Simulation summary

| formula | symmetry | theory | lightness (L*) | color coordinate a* | color parameter b* | C* value in CIELAB color space |
|---|---|---|---|---|---|---|
| YZn2In2 | I4/mmm | r²SCAN | 81 | 0.00 | -1 | 1 |
| Nb5Sn | Cmmm | r²SCAN | 79 | 3 | 5 | 6 |